Simulation summary

[r2SCAN with HSE06 band edges] indium contact to In2AsP(110) (remark: this method failed a lab check: a barrier's change between two contacts on one III–V crystal; this method failed a lab check: a barrier's change between two nitrides or other such compounds on Si or Ge): Schottky barrier to the conduction band = 0.103 eV, Schottky barrier to the valence band = 0.648 eV
[r2SCAN+rVV10] Fd-3m Si(110) on Cc Cu2GeS3(010): work of interfacial separation = 2.37 J m⁻², shortest interatomic distance across the interface = 2.22 Å, interface dipole = -0.108 eV
[r2SCAN+rVV10] Nb2Se(100)/cubic copper(I) iodide (110) interface (remark: this method failed a lab check: work of separation): work of interfacial separation = 0.838 J m⁻²
[r2SCAN+rVV10 with HSE06 band edges] P42/nmc HfO2(100) on P42/mnm TiO2(110): valence band offset (film relative to the substrate) = -0.460 eV, conduction band offset (film relative to the substrate) = 2.47 eV
[r2SCAN+rVV10] MnIr(101)/rhombohedral alumina(01-12) interface, coincidence cell 2: shortest interatomic distance across the interface = 2.02 Å, interface dipole = 0.929 eV
[r2SCAN+rVV10] VTc(111)/cadmium fluoride (111) interface: shortest interatomic distance across the interface = 1.88 Å, interface dipole = -0.415 eV
[a dielectric-dependent hybrid+SOC] lead titanate–NaTa0.25Sb0.75O3 heterointerface, pseudomorphic on CaTiO3(001): valence band offset (first layer relative to the second layer) = 2.30 eV, computed E_g(first layer) = 2.16 eV, computed E_g(second layer) = 4.85 eV
[r2SCAN+rVV10] Fm-3m LiBr(100) on C2/c Li3TaO4(001): work of interfacial separation = 0.444 J m⁻², shortest interatomic distance across the interface = 1.88 Å, interface dipole = 0.681 eV
[r2SCAN+rVV10 with HSE06 band edges] Fm-3m Ir(100) on Fm-3m NaBr(100) (remark: this method failed a lab check: a barrier's change between two metals on one substrate): Schottky barrier to the conduction band = 1.99 eV, Schottky barrier to the valence band = 3.35 eV
[r2SCAN+rVV10] P4/nmm BiOCl(001) on P4/nmm BiOF(001): work of interfacial separation = 0.373 J m⁻², shortest interatomic distance across the interface = 3.31 Å, interface dipole = -0.0372 eV
[r2SCAN+rVV10] Fm-3m CaF2(110) on Pna21 MgGeN2(010): work of interfacial separation = 1.08 J m⁻², shortest interatomic distance across the interface = 1.86 Å, interface dipole = -2.07 eV
[r²SCAN] nickel monosilicide contact to InGaP2(110): interface energy per unit area = 1.13 J m⁻²